{"formula": "NbWSSe3", "sg": "No. 31", "case": "two-dimensional (2D) nanosheet, 4 layers", "xc": "rVV10", "energy of cleavage [J/m²]": 0.51}
{"formula": "Ba4CaAl5Sn", "sg": "No. 187", "case": "Zn atom occupying a Sn lattice site, 1 in 4", "xc": "DFT-HSE06", "density of states within about 0.4 eV of the Fermi energy [states/eV per atom]": 0.316}
{"formula": "MgAg2GeS4", "sg": "No. 31", "case": "Si atom occupying a Ge lattice site, 1 in 4", "xc": "DFT-HSE06", "substitutional energy [eV]": -1.01}
{"formula": "Ti3AlC", "sg": "Pm-3m", "case": "V substituting for Ti, 1 in 24", "xc": "HISS", "density of states within about 0.4 eV of the Fermi energy [states/eV per atom]": 0.456}
{"formula": "Hf5C4N", "sg": "No. 12", "case": "Zr atom occupying a Hf lattice site (site 1 of 3), 1 in 15", "xc": "DFT-r2SCAN", "substitutional energy [eV]": 0.13}
{"formula": "FeIrB", "sg": "No. 43", "case": "neutral C in an interstitial position, 24-atom cell, from the pure elements", "xc": "DFT-PBEsol", "ΔEf [eV]": 1.30}
{"formula": "CaNi4Al8", "sg": "No. 12", "case": "neutral Al monovacancy (10-fold site), 26-atom cell, from the pure elements", "xc": "DFT-r2SCAN", "ΔEf [eV]": 2.27}
{"formula": "SnGe9", "sg": "No. 44", "case": "neutral Ge monovacancy (site 5 of 5), 30-atom cell", "xc": "DFT-PBEsol", "remark": "doubtful: it relaxed to a cell whose proportions differ from the given one's by over 8%", "density of states within about 0.4 eV of the Fermi energy [states/eV per atom]": 0.257}
{"formula": "InGaSb2", "sg": "Pmc21", "case": "(110) surface, 11.6 Å film", "xc": "r2SCAN-L", "ionisation energy [eV]": 4.62}
{"formula": "BaRhF6", "sg": "No. 166", "case": "S atom occupying a F lattice site, 1 in 18", "xc": "DFT-PBEsol", "remark": "doubtful", "substitutional energy [eV]": 3.08}
{"formula": "(100)-oriented GaAl2As3 surface", "sg": "No. 31", "case": "6.0 Å film", "xc": "HISS", "calculated band-gap energy [eV]": 1.16}
{"formula": "ZrV2Te6", "case": "two-dimensional (2D) nanosheet", "xc": "v2-sregTM", "density of states within about 0.4 eV of the Fermi energy [states/eV per atom]": 0.559, "spin polarization near EF [%]": 54.63, "largest local spin magnetic moment μ_spin [Bohr magnetons]": 1.529}
{"formula": "Al2GaPAs2", "sg": "No. 44", "xc": "revTPSS", "calculated minimum direct energy gap [eV]": 1.741}
{"formula": "AcScO3", "sg": "Imma", "case": "Zr substituting for Ac, 1 in 8", "xc": "DFT-r2SCAN", "total spin magnetic moment of the cell [Bohr magnetons]": 1}
{"formula": "TiCo2NiSi2", "sg": "Pmn21", "case": "(100) surface, 7.2 Å film", "xc": "OFR2", "electron work function [eV]": 4.58}
{"formula": "PdTl2Cl6", "sg": "Fm-3m", "xc": "DFT-HSE06", "lattice constant a [Å]": 9.972, "ρ [g/cm3]": 4.876, "mean nearest-neighbour (NN) spacing [Å]": 2.581, "mean nearest-neighbour (NN) separation for chlorine [Å]": 2.310}
{"formula": "Hf9Re4O3", "sg": "No. 194", "case": "neutral N in an interstitial position, 32-atom cell, from the pure elements", "xc": "PET-OMAD-S (machine-learned potential)", "remark": "doubtful: a label or description may not fit the structure that was computed", "ΔEf [eV]": -3.61}
{"formula": "La2BiFeO6", "sg": "No. 146", "xc": "PBEsol+U", "largest local spin magnetic moment μ_spin [Bohr magnetons]": 4.336}
{"formula": "Mo2C", "sg": "No. 162", "xc": "DFT-PBEsol", "lattice constant a [Å]": 5.183, "c-axis lattice parameter [Å]": 4.729}
{"formula": "Ti3TaWC5", "sg": "R3m", "case": "neutral Ta vacancy, 40-atom cell", "xc": "DFT-r2SCAN", "density of states within about 0.4 eV of the Fermi energy [states/eV per atom]": 0.252}
{"formula": "(001)-oriented CrBr2 surface", "sg": "No. 136", "case": "3.7 Å film", "xc": "DFT-HSE06", "magnetic moment per atom [μB per atom]": 1.33}
{"formula": "GeS2", "sg": "No. 122", "case": "Si atom occupying a Ge lattice site, 1 in 16", "xc": "DFT-HSE06", "calculated largest gap near EF [eV]": 3.796, "calculated energy gap between occupied and unoccupied states [eV]": 3.796, "experiment": "undoped GeS2 (amorphous): optical gap 3.07 eV (298 K, Tauc gap)"}
{"formula": "(110)-oriented Sn2SSe2Te surface", "sg": "No. 44", "case": "10.9 Å film", "xc": "MACE-MPA-0 (machine-learned potential)", "γ_surf [J/m²]": 0.20}
{"formula": "cubic In2O3", "case": "Be atom occupying an In lattice site (site 2 of 2), 1 in 16", "xc": "DFT-PBEsol", "substitutional energy [eV]": 1.43}